Computed values

r2SCAN with semicore states gives an O atom (bonded to 1 In and 2 Ga at 1.86 to 2.12 Å) in amorphous InGaZnO4 of low density (4.75 g/cm³) (defect-free, quenched sample 1) (remark: such values missed their lab check; a learned potential made the glass) a ¹⁷O NMR quadrupolar coupling parameter C_Q of 5.04 MHz.